Simulation summary

monoclinic AlGa2N3 in Cm; PBE (remark: doubtful: it includes the strain energy of another functional's geometry); enthalpy of formation -0.8 eV per atom
orthorhombic NbTaLi2O6 in Amm2, biaxially strained by +1.5% in the (100) plane; PBEsol; theoretical direct band gap 3.401 eV
trigonal MnMgTe2 in P-3m1; SCAN (remark: not the ground state); net magnetic moment μ 1.2 μB per atom
LiAg7 in Fm-3m, +3% shear strain between [001] and [110]; LDA; theoretical band gap 0.0 eV
orthorhombic Cd2Mg3O5 in Immm; PBE; directional harmonic mean hole mass ⟨1/mh*⟩⁻¹ 1.540 m_0
rhombohedral Co3IrGeSi3 in R3, at p = 7.5 GPa; PW91; V/N 12 Å³/atom
trigonal Sn4C9Si3 in P3m1, at p = 2 GPa; rVV10; mean density of states in a window of roughly ±0.4 eV centred on EF 0.163 states/eV per atom
SrSc2ZrO6 in P4/mmm; MACE-MPA-0 (machine-learned potential) (remark: without LO-TO splitting); highest-frequency Γ mode without LO–TO splitting 831 1/cm